DFT results

crystal, symmetry, system, method, remark, result
Zr2GaC, R-3m, -, HISS, -, D(E) averaged from about 0.2 eV below to about 0.2 eV above E_F 0.254 states/eV per atom; average band velocity magnitude at E_F 6.758 10⁵ m/s
AlHgIrTi, "F-43m, No. 216", -, PBEsol, -, D(E) averaged from about 0.2 eV below to about 0.2 eV above E_F 0.518 states/eV per atom; average band velocity magnitude at E_F 2.501 10⁵ m/s; elastic stiffness coefficient c11 165.7 GPa; elastic stiffness coefficient c12 178.6 GPa; elastic stiffness coefficient c44 47.60 GPa
Heusler ZrAu2In, Fm-3m, -, HISS, -, D(E) averaged from about 0.2 eV below to about 0.2 eV above E_F 0.259 states/eV per atom
Mg2NSc6, "Fm-3m, No. 225", -, optB88-vdW, -, D(E) averaged from about 0.2 eV below to about 0.2 eV above E_F 1.049 states/eV per atom
AlCuTiZn, "Pmmm, No. 47", -, PBEsol, -, D(E) averaged from about 0.2 eV below to about 0.2 eV above E_F 0.685 states/eV per atom; average band velocity magnitude at E_F 3.630 10⁵ m/s; VRH shear modulus G 60.88 GPa; aggregate Young's modulus Y (VRH) 157.3 GPa; ν_H 0.291; polycrystalline P-wave velocity 5.856 km s⁻¹
CoGeTa, "P4/nmm, No. 129", -, LDA, -, D(E) averaged from about 0.2 eV below to about 0.2 eV above E_F 0.441 states/eV per atom
MoP2, "C2/m, No. 12", "(001) biaxial strain, ε = +1.5%", r2SCAN+D3(BJ), -, D(E) averaged from about 0.2 eV below to about 0.2 eV above E_F 0.247 states/eV per atom; E(ε) − E(0) 7.272 meV atom⁻¹; average in-plane stress (σ_xx + σ_yy)/2 (tensile > 0) 5.131 GPa
AsGe2Ti3Zr3, "P-62m, No. 189", -, LDA, -, D(E) averaged from about 0.2 eV below to about 0.2 eV above E_F 0.396 states/eV per atom
AlAu3Zn2, "Cmmm, No. 65", at 7.5 GPa, HSE06, -, D(E) averaged from about 0.2 eV below to about 0.2 eV above E_F 0.162 states/eV per atom
Al3Pt2, "I4/mmm, No. 139", with the lattice vectors of Ru2Al3, LDA, -, D(E) averaged from about 0.2 eV below to about 0.2 eV above E_F 0.228 states/eV per atom
BiPSc2, "P63/mmc, No. 194", "(11-20) biaxial strain, ε = +1.5%", r2SCAN, -, D(E) averaged from about 0.2 eV below to about 0.2 eV above E_F 0.474 states/eV per atom; E(ε) − E(0) 4.070 meV atom⁻¹; average in-plane stress (σ_xx + σ_yy)/2 (tensile > 0) 1.746 GPa
RbLiZnF6, P312, -, r2SCAN+SOC, "doubtful: a missing or small moment may come from starting with too little spin, or none", D(E) averaged from about 0.2 eV below to about 0.2 eV above E_F 1.140 states/eV per atom
HgPdZr4, "P4/mmm, No. 123", -, BEEF-vdW, -, D(E) averaged from about 0.2 eV below to about 0.2 eV above E_F 0.862 states/eV per atom; VRH shear modulus G 36.40 GPa; aggregate Young's modulus Y (VRH) 98.13 GPa; elastic stiffness coefficient c11 167.1 GPa; elastic stiffness coefficient c12 63.53 GPa; elastic stiffness coefficient c13 100.0 GPa
As4GaIn3, "P2/m, No. 10", at 6 GPa, r2SCAN-L, -, D(E) averaged from about 0.2 eV below to about 0.2 eV above E_F 0.349 states/eV per atom
KSe2Sm, "R-3m, No. 166", at 0.5 GPa, PBEsol, -, D(E) averaged from about 0.2 eV below to about 0.2 eV above E_F 2.281 states/eV per atom; average band velocity magnitude at E_F 0.524 10⁵ m/s; spin polarization P close to the Fermi level 99.99 %; largest local spin magnetic moment μ_spin 5.304 μ_B
BPt2, "P63/mmc, No. 194", "(0001) biaxial strain, ε = +1.5%", PBEsol+SOC, -, D(E) averaged from about 0.2 eV below to about 0.2 eV above E_F 0.567 states/eV per atom